DFT results

HSE06 gives SnGe3Te4 (R3m) a volume of 29 Å³/atom.

vdW-DF2 gives Na2MgSbH (P4/mmm) a volume of 21 Å³/atom.

HSEsol gives C15b Laves phase MgCu₄Sn (+2% biaxial strain in the (001) plane) a volume of 14 Å³/atom.

r²SCAN+D4 predicts that Ga₅N₃As₂ (R3m, No. 160) has a volume of 15 Å³/atom.

LDA predicts that ScHf₂N (Cmmm, No. 65) has a volume of 17 Å³/atom.

PET-OMAD-S (machine-learned potential) predicts that LaLu₅WO₁₂ (P1, No. 1) has a volume of 14 Å³/atom.

PBEsol gives LiFeF₄ (I4̄, No. 82) a volume of 25 Å³/atom.

PBEsol gives Ti₂TaVMn (Fmm2, No. 42) a volume of 15 Å³/atom.